r²SCAN predicts that an In atom (bonded to 6 O; 2.68 Å from the defect) at interstitial H (charge -1; as a hydroxyl; nearest metals Ga at 2.5 Å, Ga at 2.5 Å, In at 2.6 Å, In at 2.7 Å and In at 2.8 Å) in amorphous indium gallium zinc oxide with an atomic ratio of In:Ga:Zn = 4:1:1 (remark: not checked against measurements; a learned potential made the glass; the structure isn't a minimum in HSE06; metals trap two of the electrons, and in HSE06 such forms are almost never as stable as charge +1; without the cell's charged background, about 0.2 eV higher per unit of positive charge; with the core hole its sign may differ) has an initial-state In 1s core-level shift (CLS) from the mean In binding energy in the defect-free film of 0.36 eV and an initial-state In 1s core-level shift (CLS) from the same atom's binding energy in the pristine structure of 0.37 eV.

r²SCAN predicts that an In atom (with a share of the trapped electrons; neighbours O at 2.06, 2.14, 2.21 and 2.24 Å; nearest metal Zn at 2.73 Å; 5.04 Å from the defect) at interstitial H (charge -1; as a hydroxyl; nearest metals Zn at 2.3 Å, Zn at 2.4 Å, Zn at 2.7 Å, In at 2.7 Å and In at 3.0 Å) in amorphous In-Zn oxide (In:Zn = 2:1) (remark: not checked against measurements; a learned potential made the glass; it may ionize in a larger cell; metals trap two of the electrons, and in HSE06 such forms are almost never as stable as charge +1; without the cell's charged background, about 0.2 eV higher per unit of positive charge; with the core hole its sign may differ) has an initial-state In 1s core-level shift (CLS) from the mean In binding energy in the defect-free film of 0.02 eV and an initial-state In 1s core-level shift (CLS) from the same atom's binding energy in the pristine structure of 0.06 eV.

r²SCAN gives an In atom (bonded to 6 O; 3.39 Å from the defect) at interstitial H (charge -1; as H on metal; nearest metals Ga at 1.6 Å, Zn at 1.8 Å, Ga at 2.9 Å, Ga at 3.2 Å and In at 3.4 Å) in amorphous indium gallium zinc oxide with an atomic ratio of In:Ga:Zn = 3:2:1 (remark: not checked against measurements; a learned potential made the glass; usually not the lowest form at this charge; without the cell's charged background, about 0.2 eV higher per unit of positive charge; with the core hole its sign may differ) an initial-state In 1s core-level shift (CLS) from the mean In binding energy in the defect-free film of 0.01 eV and an initial-state In 1s core-level shift (CLS) from the same atom's binding energy in the pristine structure of -0.09 eV.

r²SCAN gives an In atom (bonded to 5 O; 3.70 Å from the defect) at an O vacancy (charge +2; the missing O was bonded to 2 In and 2 Ga; nearest metals Ga at 2.3 Å, Ga at 2.3 Å, In at 2.4 Å, In at 2.4 Å and In at 3.6 Å) in amorphous indium-gallium oxide (2:1 In:Ga) (remark: not checked against measurements; a learned potential made the glass; without the cell's charged background, about 0.2 eV higher per unit of positive charge; with the core hole its sign may differ) an initial-state In 1s core-level shift (CLS) from the mean In binding energy in the defect-free film of -0.03 eV and an initial-state In 1s core-level shift (CLS) from the same atom's binding energy in the pristine structure of 0.05 eV.

r²SCAN gives an In atom (bonded to 5 O and 1 H; to 6 O without the defect; 2.20 Å from the defect) at an O vacancy holding one H (charge +1; as H on metal; the missing O was bonded to 4 In; nearest metals In at 2.0 Å, In at 2.1 Å, In at 2.2 Å, In at 2.9 Å and In at 3.5 Å) in amorphous In<sub>2</sub>O<sub>3</sub> (a-In<sub>2</sub>O<sub>3</sub>) (remark: not checked against measurements; a learned potential made the glass; without the cell's charged background, about 0.2 eV higher per unit of positive charge; with the core hole its sign may differ) an initial-state In 1s core-level shift (CLS) from the mean In binding energy in the defect-free film of 0.63 eV and an initial-state In 1s core-level shift (CLS) from the same atom's binding energy in the pristine structure of 0.38 eV.

r²SCAN predicts that an In atom (bonded to 6 O; 3.37 Å from the defect) at interstitial H (charge -1; as H on metal; nearest metals Ga at 1.8 Å, In at 2.0 Å, In at 2.7 Å, Ga at 3.2 Å and In at 3.4 Å) in amorphous indium-gallium oxide (1:2 In:Ga) (remark: not checked against measurements; a learned potential made the glass; usually not the lowest form at this charge; without the cell's charged background, about 0.2 eV higher per unit of positive charge; with the core hole its sign may differ) has an initial-state In 1s core-level shift (CLS) from the mean In binding energy in the defect-free film of -0.34 eV and an initial-state In 1s core-level shift (CLS) from the same atom's binding energy in the pristine structure of -0.07 eV.

r²SCAN gives an In atom (bonded to 6 O; 3.24 Å from the defect) at an O vacancy holding one H (charge +1; as H on metal; the missing O was bonded to 1 In and 2 Zn; nearest metals Zn at 1.8 Å, Zn at 1.9 Å, In at 2.0 Å, In at 3.2 Å and In at 3.7 Å) in amorphous In-Zn oxide (In:Zn = 5:1) (remark: not checked against measurements; a learned potential made the glass; without the cell's charged background, about 0.2 eV higher per unit of positive charge; with the core hole its sign may differ) an initial-state In 1s core-level shift (CLS) from the mean In binding energy in the defect-free film of -0.21 eV and an initial-state In 1s core-level shift (CLS) from the same atom's binding energy in the pristine structure of -0.39 eV.

r²SCAN gives an In atom (bonded to 6 O; 3.89 Å from the defect) at an O vacancy holding two H (charge 0; as two H on metals; the missing O was bonded to 3 In and 1 Zn; nearest metals In at 2.0 Å, Zn at 2.1 Å, In at 2.2 Å, In at 2.3 Å and Zn at 3.6 Å) in amorphous indium gallium zinc oxide with an atomic ratio of In:Ga:Zn = 2:1:2 (remark: not checked against measurements; a learned potential made the glass; with the core hole its sign may differ) an initial-state In 1s core-level shift (CLS) from the mean In binding energy in the defect-free film of -0.42 eV and an initial-state In 1s core-level shift (CLS) from the same atom's binding energy in the pristine structure of -0.03 eV.

r²SCAN predicts that an In atom (neighbours O at 2.03, 2.08, 2.22 and 2.22 Å; H at 1.82 Å; nearest metal Ga at 2.92 Å; 1.82 Å from the defect) at an O vacancy holding one H (charge +1; as H on metal; the missing O was bonded to 3 In and 1 Ga; nearest metals In at 2.0 Å, In at 2.1 Å, Ga at 2.4 Å, In at 2.6 Å and In at 3.8 Å) in amorphous indium-gallium oxide (1:1 In:Ga) (remark: not checked against measurements; a learned potential made the glass; without the cell's charged background, about 0.2 eV higher per unit of positive charge; with the core hole its sign may differ) has an initial-state In 1s core-level shift (CLS) from the mean In binding energy in the defect-free film of 0.51 eV and an initial-state In 1s core-level shift (CLS) from the same atom's binding energy in the pristine structure of 0.27 eV.

r²SCAN predicts that an In atom (bonded to 6 O; 2.50 Å from the defect) at interstitial H (charge -1; as a hydroxyl; nearest metals Ga at 2.4 Å, In at 2.5 Å, Ga at 2.7 Å, Zn at 2.7 Å and In at 2.7 Å) in amorphous indium gallium zinc oxide with an atomic ratio of In:Ga:Zn = 2:1:1 (remark: not checked against measurements; a learned potential made the glass; metals trap two of the electrons, and in HSE06 such forms are almost never as stable as charge +1; includes a lasting rearrangement of the glass; without the cell's charged background, about 0.2 eV higher per unit of positive charge; with the core hole its sign may differ) has an initial-state In 1s core-level shift (CLS) from the mean In binding energy in the defect-free film of -0.17 eV and an initial-state In 1s core-level shift (CLS) from the same atom's binding energy in the pristine structure of 0.11 eV.

r²SCAN predicts that an In atom (bonded to 6 O; 3.89 Å from the defect) at an O vacancy holding two H (charge 0; as two H on metals; the missing O was bonded to 3 In and 1 Ga; nearest metals Ga at 2.1 Å, In at 2.2 Å, In at 2.2 Å, In at 2.3 Å and In at 3.6 Å) in amorphous indium-gallium oxide (3:1 In:Ga) (remark: not checked against measurements; a learned potential made the glass; with the core hole its sign may differ) has an initial-state In 1s core-level shift (CLS) from the mean In binding energy in the defect-free film of 0.20 eV and an initial-state In 1s core-level shift (CLS) from the same atom's binding energy in the pristine structure of -0.08 eV.

r²SCAN gives an In atom (neighbours O at 2.05, 2.06, 2.13, 2.24 and 2.25 Å; nearest metal In at 3.10 Å; 3.58 Å from the defect) at an O vacancy (charge +2; the missing O was bonded to 2 In and 1 Ga; nearest metals Ga at 1.3 Å, In at 2.4 Å, In at 2.5 Å, Zn at 2.9 Å and In at 3.3 Å) in amorphous In-Ga-Zn oxide (In:Ga:Zn = 10:1:1) (remark: not checked against measurements; a learned potential made the glass; includes a lasting rearrangement of the glass; without the cell's charged background, about 0.2 eV higher per unit of positive charge; with the core hole its sign may differ) an initial-state In 1s core-level shift (CLS) from the mean In binding energy in the defect-free film of -0.20 eV and an initial-state In 1s core-level shift (CLS) from the same atom's binding energy in the pristine structure of -0.35 eV.

r²SCAN predicts that an In atom (bonded to 5 O; 3.89 Å from the defect) at an O vacancy with one H 2.2 Å away (charge -1; as H on metal; the missing O was bonded to 1 In, 1 Ga and 1 Zn; the metals nearest to the vacant site are In at 1.6 Å, Ga at 1.7 Å, Zn at 2.5 Å, Zn at 2.7 Å and Ga at 3.7 Å) in amorphous InGaZnO<sub>4</sub> (a-InGaZnO<sub>4</sub>) (remark: not checked against measurements; a learned potential made the glass; metals trap two of the electrons, and in HSE06 such forms are almost never as stable as charge +1; without the cell's charged background, about 0.2 eV higher per unit of positive charge; with the core hole its sign may differ) has an initial-state In 1s core-level shift (CLS) from the mean In binding energy in the defect-free film of 0.23 eV and an initial-state In 1s core-level shift (CLS) from the same atom's binding energy in the pristine structure of -0.16 eV.

r²SCAN predicts that an In atom (bonded to 6 O; 3.89 Å from the defect) at an O vacancy holding one H (charge -1; as H on metal; the missing O was bonded to 1 In and 3 Zn; nearest metals Zn at 1.3 Å, In at 2.0 Å, Zn at 2.1 Å, Zn at 2.3 Å and Zn at 3.1 Å) in amorphous indium-zinc oxide (1:3 In:Zn) (remark: not checked against measurements; a learned potential made the glass; it may ionize in a larger cell; metals trap two of the electrons, and in HSE06 such forms are almost never as stable as charge +1; without the cell's charged background, about 0.2 eV higher per unit of positive charge; with the core hole its sign may differ) has an initial-state In 1s core-level shift (CLS) from the mean In binding energy in the defect-free film of 0.02 eV and an initial-state In 1s core-level shift (CLS) from the same atom's binding energy in the pristine structure of -0.14 eV.

r²SCAN predicts that an In atom (with a share of the trapped electrons; neighbours O at 2.16, 2.17 and 2.57 Å; H at 1.74 Å; nearest metal In at 2.76 Å; 1.53 Å from the defect) at an O vacancy with one H 2.4 Å away (charge -1; as H on metal; the missing O was bonded to 2 In, 1 Ga and 1 Zn; the metals nearest to the vacant site are In at 1.5 Å, In at 1.8 Å, Zn at 2.6 Å, Ga at 2.9 Å and Zn at 3.7 Å) in amorphous indium gallium zinc oxide with an atomic ratio of In:Ga:Zn = 5:1:3 (remark: not checked against measurements; a learned potential made the glass; it may ionize in a larger cell; metals trap two of the electrons, and in HSE06 such forms are almost never as stable as charge +1; without the cell's charged background, about 0.2 eV higher per unit of positive charge; with the core hole its sign may differ) has an initial-state In 1s core-level shift (CLS) from the mean In binding energy in the defect-free film of 0.04 eV and an initial-state In 1s core-level shift (CLS) from the same atom's binding energy in the pristine structure of -0.34 eV.

r²SCAN predicts that an In atom (bonded to 4 O; 3.36 Å from the defect) at an O vacancy holding one H (charge +1; as H on metal; the missing O was bonded to 2 In and 2 Zn; nearest metals Zn at 1.7 Å, Zn at 1.8 Å, In at 2.5 Å, In at 2.7 Å and Zn at 3.6 Å) in amorphous indium gallium zinc oxide with an atomic ratio of In:Ga:Zn = 3:1:1 (remark: not checked against measurements; a learned potential made the glass; without the cell's charged background, about 0.2 eV higher per unit of positive charge; with the core hole its sign may differ) has an initial-state In 1s core-level shift (CLS) from the mean In binding energy in the defect-free film of 0.05 eV and an initial-state In 1s core-level shift (CLS) from the same atom's binding energy in the pristine structure of 0.01 eV.

r²SCAN predicts that an In atom (bonded to 5 O; 2.95 Å from the defect) at interstitial H (charge +1; as a hydroxyl; nearest metals Zn at 2.4 Å, Ga at 2.5 Å, In at 2.7 Å, In at 2.7 Å and In at 3.0 Å) in amorphous indium gallium zinc oxide with an atomic ratio of In:Ga:Zn = 5:1:6 (remark: not checked against measurements; a learned potential made the glass; includes a lasting rearrangement of the glass; without the cell's charged background, about 0.2 eV higher per unit of positive charge; with the core hole its sign may differ) has an initial-state In 1s core-level shift (CLS) from the mean In binding energy in the defect-free film of -0.18 eV and an initial-state In 1s core-level shift (CLS) from the same atom's binding energy in the pristine structure of 0.13 eV.

r²SCAN predicts that an In atom (bonded to 6 O; 3.50 Å from the defect) at an O vacancy holding one H (charge -1; as H on metal; the missing O was bonded to 2 In and 2 Zn; nearest metals Zn at 1.5 Å, In at 1.7 Å, Zn at 2.1 Å, In at 2.5 Å and In at 3.5 Å) in amorphous indium gallium zinc oxide with an atomic ratio of In:Ga:Zn = 2:1:3 (remark: not checked against measurements; a learned potential made the glass; it may ionize in a larger cell; metals trap two of the electrons, and in HSE06 such forms are almost never as stable as charge +1; without the cell's charged background, about 0.2 eV higher per unit of positive charge; with the core hole its sign may differ) has an initial-state In 1s core-level shift (CLS) from the mean In binding energy in the defect-free film of -0.29 eV and an initial-state In 1s core-level shift (CLS) from the same atom's binding energy in the pristine structure of -0.08 eV.

r²SCAN predicts that an In atom (bonded to 5 O; 3.08 Å from the defect) at an O vacancy (charge +2; the missing O was bonded to 1 In and 3 Zn; nearest metals Zn at 2.2 Å, Zn at 2.2 Å, Zn at 2.3 Å, In at 2.4 Å and Zn at 3.0 Å) in amorphous indium gallium zinc oxide with an atomic ratio of In:Ga:Zn = 1:3:6 (remark: not checked against measurements; a learned potential made the glass; includes a lasting rearrangement of the glass; without the cell's charged background, about 0.2 eV higher per unit of positive charge; with the core hole its sign may differ) has an initial-state In 1s core-level shift (CLS) from the mean In binding energy in the defect-free film of 0.70 eV and an initial-state In 1s core-level shift (CLS) from the same atom's binding energy in the pristine structure of 0.43 eV.